Computed values

| compound | space group | theory | remark | result |
|---|---|---|---|---|
| Ag2AuC6Na3 | C2/m, monoclinic | HSE06 | doubtful: two programs disagree under PBEsol | average distance d_avg from Au to the 2 nearest atoms 1.990 Å |
| AgAl4Au3O8 | Imm2, orthorhombic | r2SCAN | - | average distance d_avg from Au to the 2 nearest atoms 2.106 Å |
| Ag2AuBi2FrK2 | C2/m, monoclinic | HSE06 | - | average distance d_avg from Au to the 2 nearest atoms 2.760 Å; average distance d_avg from Ag to the 2 nearest atoms 2.805 Å |
| AgAu2CuGa4O8 | C2/m, monoclinic | HSE06 | - | average distance d_avg from Au to the 2 nearest atoms 2.029 Å; average distance d_avg from Cu to the 2 nearest atoms 1.961 Å |
| AgAuBi4Cs6K4 | C2/m, monoclinic | r2SCAN | - | average distance d_avg from Au to the 2 nearest atoms 2.766 Å; average distance d_avg from Ag to the 2 nearest atoms 2.770 Å |
| AuCo2NaO4 | C2/m, monoclinic | HSE06 | - | average distance d_avg from Au to the 2 nearest atoms 2.031 Å; average distance d_avg from Na to the 2 nearest atoms 2.110 Å |